{"formula": "VLi5O4F", "sg": "Cm, No. 8", "xc": "DFT (r2SCAN)", "magnetic moment [μB per atom]": 0.00}
{"formula": "Fe4Ti3Ge", "sg": "I41/amd, No. 141", "xc": "DFT (PBE)", "density [g/cm³]": 7.28, "energy above competing phases [meV/atom]": 11, "cohesive energy [eV/atom]": 5.34, "states at Fermi level [per eV per atom]": 0.04}
{"formula": "CsBi2ClF6", "sg": "P-3m1", "xc": "r²SCAN+rVV10", "volume [Å³ per atom]": 17.7}
{"formula": "YAu2", "sg": "I4/mmm", "xc": "DFT (r2SCAN)", "density [g/cm³]": 12.81, "energy above competing phases [meV/atom]": -79, "cohesive energy [eV/atom]": 4.57, "states at Fermi level [per eV per atom]": 0.35}
{"formula": "AuNa3S2", "sg": "R-3c, No. 167", "xc": "r²SCAN+rVV10", "density [g/cm³]": 4.02, "energy above competing phases [meV/atom]": -22, "cohesive energy [eV/atom]": 3.26}
{"formula": "Zn3LiRbS4", "sg": "R3m, No. 160", "xc": "HSEsol", "calculated least direct gap [eV]": 2.96, "density [g/cm³]": 3.79, "energy above competing phases [meV/atom]": 55}
{"formula": "LiFeAlH6", "sg": "R3", "xc": "DFT (r2SCAN)", "density [g/cm³]": 2.85, "cohesive energy [eV/atom]": 2.84}
{"formula": "NaScF4", "sg": "I41/a", "xc": "DFT (r2SCAN)", "density [g/cm³]": 3.38, "cohesive energy [eV/atom]": 5.25}
{"formula": "CeGdAl2O6", "sg": "Pmc21", "xc": "DFT (PBE)", "largest atomic moment [μB]": 6.76, "magnetisation [T]": 0.64, "size of the spin polarisation at Fermi level [%]": 100, "lead of parallel spins over the best other order [meV per magnetic atom]": -3}
{"formula": "Cu4SrP2", "sg": "P42/mnm, No. 136", "xc": "r²SCAN+rVV10", "magnetic moment [μB per atom]": 0.00}
{"formula": "Ni3Ta3BP2", "sg": "P-62m, No. 189", "xc": "a learned potential, which relaxed it where DFT didn't", "volume, as a learned potential alone relaxes it [Å³ per atom]": 12.22, "formation energy, as a learned potential alone relaxes it [eV per atom]": -0.621, "energy above rivals, as a learned potential alone relaxes it [meV per atom]": 153}
{"formula": "K3ON3", "sg": "P4/mbm, No. 127", "case": "compare: mixture", "xc": "RPBE", "volume in RPBE [Å³ per atom]": 23.77, "formation energy in RPBE [eV per atom]": -0.400}